Simulation summary

[PET-MAD-S 1.6 (machine-learned potential)] ordered Na0.75Li0.25S [P-6m2, No. 187], -1% axial strain in the [0001] direction: energy relative to the unstrained cell = 0.321 meV/atom, uniaxial stress, positive in tension = -0.524 GPa
[PET-OMAD-S (machine-learned potential)] CdZnS2 [R3m], -3% biaxial strain in the (0001) plane, other dimensions held: energy relative to the unstrained cell = 19.06 meV/atom, mean in-plane stress, positive in tension = -4.961 GPa